wet-etch step in which aqueous F⁻ breaks the Si-O bond of the SiO2 cluster model Si(OSiH3)F2-OSiH3, associative attack at 1 molar etchant, with 4 more water molecules included explicitly by ωB97M-V/C-PCM//B3LYP-D4 (remark: this method missed its lab check) → ΔGRC relative to isolated reactants (T = 25 °C) 22.3 kJ/mol, activation free energy from the separated reactants to the first transition state (Si–F bond formation) at 25 °C 22.4 kJ/mol, relative free energy ΔG of the adduct IM1 at 25 °C (separated reactants taken as zero) -12.7 kJ/mol, Gibbs energy at 25 °C of the second transition state, where the silicon–oxygen bond forms, referenced to infinitely separated reactants 10.3 kJ/mol, Gibbs energy ΔG of the 2nd intermediate (addition complex) relative to the infinitely separated reactants at 25 °C -1.4 kJ/mol, G(TS3, 3 H transfers) − ΣG(isolated reactants) at 25 °C 38.7 kJ/mol